DFT results

| Compound | Space group | Functional | Remark | Result |
|---|---|---|---|---|
| HfTl<sub>2</sub>Br<sub>5</sub>Cl | I4mm, #107 | r2SCAN+rVV10 | - | Tl 6s electron count per atom (filled states) 2.0; band center ε_6s − E<sub>VBM</sub> of occupied Tl states -3.47 eV; Tl 6p electron count per atom (filled states) 0.7; Hf 5d electron count per atom (filled states) 2.5; Br 4p electron count per atom (filled states) 5.3; band center ε_4p − E<sub>VBM</sub> of occupied Br states -1.54 eV |
| CuAgSn | F-43m | r²SCAN | - | color coordinate L* 83; CIELAB red-green coordinate a* 14; b* 16; CIELAB chroma C* 21 |
| Ba6Ag3Zn | P21/m | r²SCAN | - | net magnetization 0.02 μB per atom |
| Ga<sub>3</sub>Mn<sub>4</sub>Cr<sub>2</sub>C<sub>3</sub> | C2/c, #15 | r²SCAN | - | atomic volume 11.7 Å3/atom |
| NiP2O7 | R-3 | r2SCAN + SOC | - | magnitude of the valence-band spin splitting 0.00 meV; spin-splitting coefficient α<sub>VB</sub> 0.00 eV Å; spin-splitting energy ΔE (CB) 0.00 meV; k-linear conduction-band spin-splitting coefficient 0.00 eV Å |
| Ba2CuAl | Amm2 | r²SCAN | - | electric field gradient V<sub>zz</sub> at Cu -3.78 ×10²¹ V/m²; asymmetry parameter η of the Cu EFG tensor 0.14; absolute value of eQV_zz/h at the copper nucleus 20.1 MHz; highest Cu NQR frequency 10.1 MHz; electric field gradient V<sub>zz</sub> at Al -2.13 ×10²¹ V/m²; asymmetry parameter η of the Al EFG tensor 0.35 |
| NiTa<sub>4</sub>P | I422, #97 | r²SCAN | - | elastic shear modulus 145 GPa; Young's modulus 363 GPa; transverse contraction ratio 0.25; volumetric mass density 14.6 g/cm³; bulk modulus 242 GPa; universal anisotropy index A^U 0.03 |
| Sb<sub>2</sub>O<sub>2</sub>Se | I4/mmm, #139 | r²SCAN | - | theoretical E<sub>g</sub> 0.29 eV |
| Pt<sub>4</sub>Pd<sub>3</sub>Mn | I4/mmm, #139 | r²SCAN | - | shortest Mn–Pt bond length 2.75 Å; minimum Pd–Pd interatomic distance 2.75 Å; shortest Pd–Pt bond length 2.75 Å |
| PdMoZr<sub>6</sub> | I4/mmm, #139 | r²SCAN | - | average net Bader charge per Zr atom 0.49 e; average net Bader charge per Mo atom -1.29 e; average net Bader charge per Pd atom -1.63 e |
| Mo<sub>3</sub>N<sub>2</sub> | R-3c, #167 | r²SCAN | metallic, and in good metals electrons carry most of the heat | electronic thermal conductivity from the Wiedemann–Franz law at 300 K 15 W/(m·K); bulk modulus divided by modulus of rigidity 2.23; v<sub>l</sub> 7.57 km/s; shear sound velocity 4.01 km/s; average sound velocity 4.48 km/s; characteristic Debye temperature Θ 594 K; κ<sub>min</sub> 1.7 W/(m·K) |
| LiCO<sub>2</sub>Br | Pmmn, #59 | HSE | - | theoretical E<sub>g</sub> 5.64 eV |
| ZrRaSi<sub>3</sub>O<sub>9</sub> | P-6c2, #188 | r²SCAN | - | atomic volume 14.6 Å3/atom |
| Ba3Bi2WO9 | P-3c1 | r²SCAN | - | mean Ba Bader volume 23.8 Å^3; mean Bi Bader volume 17.4 Å^3; mean W Bader volume 8.6 Å^3; mean O Bader volume 14.5 Å^3 |
| Mg2PSe | R3m | r²SCAN | - | electron mass m* in the basal (ab) plane 0.27 mₑ; conduction-band effective mass along c 0.15 mₑ |
| Ru2Ir | Cmcm | r²SCAN | - | interband ε<sub>2</sub> at 3 eV 31; interband ε<sub>2</sub> at 5 eV 8.6 |